PBEsol predicts that Li3NbO4 in No. 121 (remark: without LO-TO splitting) has a maximum zone-center phonon frequency (no LO-TO splitting) of 807 cm-1.